According to Boltzmann transport in two models of scattering (r2SCAN's bands fitted to HSE06's, with spin-orbit coupling), orthorhombic GeTe [#62] (temperature: 900, bands: hse06, doping: 20) has a two-signed thermoelectric power at T = 900 K of 287 μV K⁻¹.